Simulation summary

1. K5AgI4 [I4/mmm]: HSE calculated direct band gap 2.39 eV
2. wolframite-type ScTaO4: r²SCAN total magnetic moment per atom 0.00 μB/atom